Within r²SCAN, Sb on As's site in zinc-blende InAs in F-43m (neutral) (remark: the host's gap nearly or wholly closes in this functional) is found to have an isotropic on-site force constant of Sb of 9.4 eV/Å². A Sb_P center in cubic boron monophosphide (neutral) was studied in GGA-PBEsol, where its isotropic on-site force constant of Sb equals 22.4 eV/Å². A Sb_Ga center in monoclinic gallia (octahedral Ga site, neutral) was studied in HSE, where its Sb self-force constant along the softest principal axis equals 13.7 eV/Å², its middle eigenvalue of the on-site force-constant matrix of Sb equals 16.2 eV/Å² and its largest eigenvalue of the on-site force-constant matrix of Sb equals 19.7 eV/Å². Within GGA-PBEsol, a Sb_Al center in B3 aluminium arsenide (neutral) (remark: from a small supercell, whose images affect the defect strongly) is found to have an isotropic on-site force constant of Sb of 8.1 eV/Å². A Sb_C center in 4H-carborundum (4H polytype, hexagonal (h) C site, charge +1) was studied in HSE (remark: from a small supercell, whose images affect the defect strongly), where its Sb self-force constant along the softest principal axis equals 28.9 eV/Å², its middle eigenvalue of the on-site force-constant matrix of Sb equals 29.4 eV/Å² and its largest eigenvalue of the on-site force-constant matrix of Sb equals 29.4 eV/Å². Within GGA-PBEsol, Sb on Al's site in wurtzite AlN in P63mc (charge +2) is found to have a Sb self-force constant along the softest principal axis of 29.7 eV/Å², a middle eigenvalue of the on-site force-constant matrix of Sb of 34.2 eV/Å² and a largest eigenvalue of the on-site force-constant matrix of Sb of 34.2 eV/Å². A Sb_Ga center in ZB gallium(III) arsenide (charge +1, 1 unpaired electron) was studied in r²SCAN, where its isotropic on-site force constant of Sb equals 9.5 eV/Å². Within GGA-PBEsol, Sb on Zr's site in monoclinic ZrO2 in P21/c (charge +1) is found to have a Sb self-force constant along the softest principal axis of 23.1 eV/Å², a middle eigenvalue of the on-site force-constant matrix of Sb of 29.4 eV/Å² and a largest eigenvalue of the on-site force-constant matrix of Sb of 30.3 eV/Å². A Sb_As center in cubic boron monoarsenide in F-43m, #216 (neutral) was studied in GGA-PBEsol, where its isotropic on-site force constant of Sb equals 20.1 eV/Å². Within GGA-PBEsol, a Sb_Be center in wurtzite beryllia (charge +1) is found to have a Sb self-force constant along the softest principal axis of 23.2 eV/Å², a middle eigenvalue of the on-site force-constant matrix of Sb of 23.4 eV/Å² and a largest eigenvalue of the on-site force-constant matrix of Sb of 23.4 eV/Å². A Sb_Si center in c-elemental silicon (charge +1) was studied in HSE, where its isotropic on-site force constant of Sb equals 13.4 eV/Å². Within HSE, Sb on In's site in zinc-blende InP in F-43m (charge +2) is found to have an isotropic on-site force constant of Sb of 12.5 eV/Å². Within r²SCAN, Sb on Ga's site in zinc-blende GaP in F-43m (charge +2) is found to have an isotropic on-site force constant of Sb of 13.5 eV/Å². Within GGA-PBEsol, a Sb_B center in boron nitride in F-43m, #216 (charge +1, 1 unpaired electron) (remark: from a small supercell, whose images affect the defect strongly) is found to have a Sb self-force constant along the softest principal axis of 35.1 eV/Å², a middle eigenvalue of the on-site force-constant matrix of Sb of 48.1 eV/Å² and a largest eigenvalue of the on-site force-constant matrix of Sb of 48.1 eV/Å². Within r²SCAN, Sb on Ga's site in wurtzite GaN in P63mc (neutral) is found to have a Sb self-force constant along the softest principal axis of 17.1 eV/Å², a middle eigenvalue of the on-site force-constant matrix of Sb of 17.6 eV/Å² and a largest eigenvalue of the on-site force-constant matrix of Sb of 17.6 eV/Å².